Calculated properties

| formula | space group | functional | result |
|---|---|---|---|
| BiInNa$_{4}$O$_{6}$ | C2 | r2SCAN + spin-orbit coupling | spin splitting of the valence band 9 meV; spin-splitting energy ΔE (CB) 0.00 meV |
| Pt$_{2}$ScY$_{2}$ | P4/mbm | DFT-r2SCAN | atomic volume 22.5 Å³/atom |